First-principles data

We ran r²SCAN on Sn at the [1-10] Σ19 (116) symmetric tilt grain boundary in bcc Mo (most stable site, one solute atom per 0.61 nm²) and found that its shortest Sn-Mo distance from the solute is 2.73 Å, its net Bader charge of the Sn solute is -0.11 e and its site volume of the Sn solute from Voronoi tessellation is 20.8 Å^3.